Simulation summary

DFT-HSE06 run on α-quartz SiO₂ in P3₂21, No. 154, Au interstitial defect, charge 0, spin 1/2, about C1 symmetry, nucleus: O with 2 Si at 1.62 to 1.63 Å, 2.65 Å from the atom with the most spin (remark: this charge is never the stable one) finished: oxygen-17 hyperfine interaction tensor eigenvalue closest to zero = -15.2 MHz, ¹⁷O principal hyperfine coupling constant (middle by magnitude) = -15.3 MHz, oxygen-17 hyperfine interaction tensor eigenvalue farthest from zero = -21.9 MHz, core correction A1c to the ¹⁷O Fermi-contact hyperfine coupling = 1.39 MHz
DFT-HSE06 run on InGaZnO₄ in P2/m, No. 10, pair made of a Ga vacancy defect and a Sn dopant on a Ga site, Ga and Zn ordered in rows, charge -1, spin 1/2, about C1 symmetry, nucleus: O with 2 Ga at 1.88 to 2.21 Å and 2 Zn at 1.98 to 1.99 Å, 2.55 Å from the atom with the most spin (remark: this charge is never the stable one) finished: oxygen-17 hyperfine interaction tensor eigenvalue closest to zero = -10.1 MHz, ¹⁷O principal hyperfine coupling constant (middle by magnitude) = -10.3 MHz, oxygen-17 hyperfine interaction tensor eigenvalue farthest from zero = -52.4 MHz, core correction A1c to the ¹⁷O Fermi-contact hyperfine coupling = 11.6 MHz
DFT-HSE06 run on monoclinic HfO₂ in P2₁/c, No. 14, pair made of a H interstitial defect and a Si dopant on a Hf site, charge 0, spin 1/2, about C1 symmetry, nucleus: O with 1 H at 1.00 Å and 3 Hf at 2.16 to 2.23 Å, 2.89 Å from the atom with the most spin (remark: this charge is never the stable one) finished: oxygen-17 hyperfine interaction tensor eigenvalue closest to zero = -54.7 MHz, ¹⁷O principal hyperfine coupling constant (middle by magnitude) = -54.9 MHz, oxygen-17 hyperfine interaction tensor eigenvalue farthest from zero = -101 MHz, core correction A1c to the ¹⁷O Fermi-contact hyperfine coupling = 12.0 MHz
DFT-HSE06 run on α-Al₂O₃, C dopant on an Al site, charge 0, spin 1/2, about C3 symmetry, nucleus: O with 4 Al at 1.85 to 2.00 Å, 3.86 Å from the atom with the most spin, mean of 3 alike finished: oxygen-17 hyperfine interaction tensor eigenvalue closest to zero = -5.85 MHz, ¹⁷O principal hyperfine coupling constant (middle by magnitude) = -5.88 MHz, oxygen-17 hyperfine interaction tensor eigenvalue farthest from zero = -8.17 MHz, core correction A1c to the ¹⁷O Fermi-contact hyperfine coupling = 0.40 MHz